With AM05, we obtain for ZrTiN2O [Fmm2] (remark: doubtful: it includes the strain energy of another functional's geometry) a ΔE_mix vs. I4/mmm Zr2N2O and I4/mmm Ti2N2O of 25.24 meV/atom.